Calculated properties

amorphous SiO2 with 4.1 OH/nm², band of the antisymmetric C-H stretch of CH3 bonded to C (4 modes per cell) at the reacting site after the step O-H* + O-Hf(NEtMe)3* → (O)2Hf(NEtMe)2* + HNEtMe (earlier: Hf(NEtMe)4 binds at O-H and loses NEtMe as HNEtMe), cell covering 1.5 square nanometres / PBEsol (remark: not checked against measurements; one small patch, and a learned potential made the glass; the product may have lower forms) / infrared band strength per cell for out-of-plane polarisation: 18 km/mol
Si(001)-(2×1) surface covered with adsorbed hydrogen, band of the bend of GeH bonded to two Si (mixed with the bend of H bonded to Ge and Si; the higher in wavenumber of 2 such; one mode per cell) at the reacting site after the step H* + H* → H2(g) (with both atoms from the first of two neighbouring top atoms that aren't dimerised (SiH-H and GeH-H); each site atom also has an outer H), cell covering 2.4 square nanometres / r2SCAN+rVV10 (remark: not checked against measurements; this method's intensities are noisy on Si and Ge, and weak ones by twofold or more; the product may have lower forms) / infrared band strength per cell for out-of-plane polarisation: 0.1 km/mol
β-phase Si3N4 (0001) surface with areal densities of 6.0 NH2/nm² and 6.0 NH/nm², band of the antisymmetric N-H stretch of hydrogen-bonded NH2 bonded to two Si (one mode per cell) at the reacting site after the step N-MoF5* + NH3 → N-MoF4(NH2)* + HF (earlier: MoF6 binds at N-H and loses F as HF; one surface proton had also moved), cell covering 1.5 square nanometres / rev-vdW-DF2 (remark: not checked against measurements; the product may have lower forms) / infrared band strength per cell for out-of-plane polarisation: 120 km/mol
hydroxylated α-Al2O3(0001), with 15.3 bridging OH per nm², band of the antisymmetric C-H stretch of CH3 bonded to O (5 modes per cell) at the reacting site after the step O-H* + Hf(OMe)4 → O-Hf(OMe)3* + MeOH, 1.4 nm² cell / r2SCAN+rVV10 (remark: not checked against measurements; the product may have lower forms) / infrared band strength per cell for out-of-plane polarisation: 110 km/mol
hydroxylated m-HfO2(-111) surface (OH coverage: 2.3 nm⁻² terminal, 2.3 nm⁻² bridging), band of the Hf-O stretch of OH bonded to Hf (one mode per cell) at the reacting site before the step (O)2HfCl2* + H2O → (O)2HfCl(OH)* + HCl (earlier: HfCl4 binds at O-H and loses Cl as HCl, then the grafted group loses Cl as HCl to another O-H), cell covering 1.3 square nanometres / PBEsol (remark: not checked against measurements) / infrared band strength per cell for out-of-plane polarisation: 32 km/mol
AlN(10-10) surface with each top-layer Al capped by one NH2 and each top-layer N by one H, band of the scissor of NH2 bonded to Al (2 modes per cell) at the reacting site after the step N-H* + Hf(NMe2)4 → N-Hf(NMe2)3* + HNMe2, cell covering 0.9 square nanometres / rev-vdW-DF2 (remark: not checked against measurements; the product may have lower forms) / infrared band strength per cell for out-of-plane polarisation: 13 km/mol